According to RPBE + Boltzmann transport with electron-phonon scattering, rock-salt LaSb (space group Fm-3m) (remark: the same calculation in r2SCAN missed its lab check; without dispersion, so weakly bound layers or chains may lie too far apart) has an electron-phonon resistivity ρe-ph at T = 295 K of 80.3 μΩ-cm and an electron mean free path λ at 295 K, from the ρλ product and the phonon-limited resistivity of 21.1 nm.
At the CCSD(T)//ωB97X-D3(BJ) level, gaseous CoCl(OH) (name: chloro(hydroxo)cobalt) (remark: not checked against measurements) shows a VIE of 10.27 eV and an adiabatic ionisation potential (AIP) of 10.00 eV.
According to r2SCAN-D4/SMD//B3LYP-D4, the breaking of the Mo-O bond in a cluster model of MoO3, MoO2(OH)-OMoO2OH, on reaction with F⁻ in the aqueous phase (plus 3 explicit H2O, etchant conc. 1 M, route beginning with attachment of the incoming group to the metal) (remark: this method missed its lab check; includes the metal's uptake of water; the metal may hold too few waters; forms with a further bridge, which can be much lower, were left out) has a Gibbs free energy of association of the separated reactants into the reactant complex at 25 °C of -47.9 kJ mol⁻¹, a Gibbs free energy of the first transition state (Mo-F bond formation and H transfer) relative to the separated reactants at 25 °C of -31.4 kJ mol⁻¹, a relative Gibbs energy ΔG of the intermediate (bond uncleaved, incoming non-water group bound to the metal, 25 °C, separated reactants as zero) of -44.6 kJ mol⁻¹ and a ΔGPC relative to isolated reactants (T = 25 °C) of -36.9 kJ mol⁻¹.
According to optB88-vdW//rev-vdW-DF2, the bond-breaking step that turns adsorbed HCN into adsorbed CH plus nitrogen adatom on Al/Co-terminated CoAl(110) (remark: the same calculation in rev-vdW-DF2 missed its lab check) has an activation barrier relative to the adsorbed reactant of 1.55 eV and a saddle-point energy with respect to the gaseous reactant of -0.62 eV.